Computed values

phosphosilicate glass (PSG) with P:Si = 1:8 (Si32P4O74 model), one CO2 molecule, at one cell's bottleneck, centred 2.02 Å from the nearest atom of the undisturbed glass, closest contact C to O 2.46 Å | transition-state theory on r2SCAN+rVV10 (remark: not checked against measurements; the glass is a bond-switching model; bonds of the glass change; may hold only below about 10^4 Pa; what the saddle joins is unconfirmed; the barrier is only a lower bound for its path; uncertain by an order of magnitude or more; a real film may be far more permeable) | common logarithm of that cell's permeation coefficient in mol/(m s Pa) for a dilute gas at 25 °C: -31.9
perovskite BaTiO3 with 1 Ba substituting for Ti and 1 O vacancy per 8 formula units, lowest arrangement found, stress-free | LDA (remark: not checked against measurements) | energy relative to 0.875 perovskite BaTiO3 + 0.25 rock-salt BaO: 311.2 meV per formula unit